According to r2SCAN+rVV10 with HSE06 band edges, a Te(10-10) (P3$_{1}$21)/ThSe$_{2}$(101) (Pnma) stack has a valence-band offset (Te minus ThSe$_{2}$) of 1.17 eV and a conduction-band offset (Te minus ThSe$_{2}$) of 0.53 eV.
At the r2SCAN+rVV10 level, LaAlO$_{3}$(110) (Pm-3m) (distorted by relaxation) on Rh(110) (Fm-3m) (remark: this method missed its lab check) shows a static relative permittivity of the film normal to the interface of 29.7.
At the r2SCAN+rVV10 level, YPt$_{3}$(111) (Pm-3m) on SrS(100) (Fm-3m) (remark: this method failed a lab check: work of separation) shows a W$_{sep}$ of 1.20 J/m2.
According to r²SCAN, a film of PtAl$_{2}$ on InAlAs$_{2}$(110) has an interfacial energy σ of 0.77 J/m2.
At the r2SCAN+rVV10 level, NiWO$_{4}$(010) (P2/c) on TeO$_{2}$(101) (P4$_{1}$2$_{1}$2) shows a W$_{sep}$ of 0.69 J/m2, a shortest film–substrate distance of 2.12 Å and an interface dipole of 0.57 eV.
According to HSE06 + spin-orbit coupling, In0.125Ga0.875Sb/GaSb on GaSb(001) has a conduction-band offset (GaSb minus In$_{0.125}$Ga$_{0.875}$Sb) of 0.085 eV, a valence-band offset (In$_{0.125}$Ga$_{0.875}$Sb minus GaSb) of 0.052 eV, a calculated E$_{g}$(In$_{0.125}$Ga$_{0.875}$Sb) of 0.453 eV and a calculated E$_{g}$(GaSb) of 0.589 eV.
According to r²SCAN, amorphous HfO$_{2}$ covered by crystalline V$_{3}$MoN$_{4}$, with 2 interfacial O atoms per nm² (remark: a learned potential made the glass) has a work function of the separated electrode of 4.897 eV and a work of separation W$_{sep}$ without relaxation of 3.028 J/m2.
According to r²SCAN, a film of Ni$_{2}$B on ZnO(000-1) has an interfacial energy σ of 1.78 J/m2.